Crystal, Case, Functional, Remark, "Lower bound on the uptake rate on W(110) relative to that on Si3N4 at 550 °C, as log10", "Upper bound on log10 of the uptake-rate ratio, W(110) to Si3N4, at 550 °C"
bare W(110) versus amorphous Si3N4 with 4.3 NH2 and 4.3 NH per nm², "initial uptake of MoCl5 after the inhibitor tris(dimethylamino)(methyl)silane (100 Pa; a layer with a one-molecule gap in each cell wherever it stays), partial pressure of the precursor: 10 Pa", transition-state theory on rev-vdW-DF2//r2SCAN+rVV10 (no better than guessing on published processes), "this method missed its lab check on sticking probabilities; first steps on ideal surfaces, not a film's selectivity; one patch of a glass that a learned potential made; the limits are for a further step that takes 1 s or no time; the slab has a lower form; this approach missed its lab check on selectivity; uptake on Si3N4 may be too high; uptake on W(110) may be too high", 0.4, 1.4